Computed values

r2SCAN meta-GGA gives w-BN (P63mc) (remark: doubtful: it includes the strain energy of another functional's geometry) an energy relative to the Fmm2 structure of 90.43 meV/atom.